DFT results

compound	system	functional	remark	energy change on filling the oxygen vacancy from ½F2 (charge 0 before and +1 after, Fermi level at the conduction band edge, negative if favourable) [eV]	energy change on filling the oxygen vacancy from ½F2 (charge +2 before and +1 after, Fermi level at the conduction band edge, negative if favourable) [eV]
F on O's site in amorphous InGaZnO4 of low density (5.24 g/cm³)	at an O site originally bonded to Zn at 1.86 Å, Zn at 1.89 Å, In at 2.05 Å	DD-PBE0	a learned potential made the glass; not checked against measurements; one site in one model	-3.70	-5.32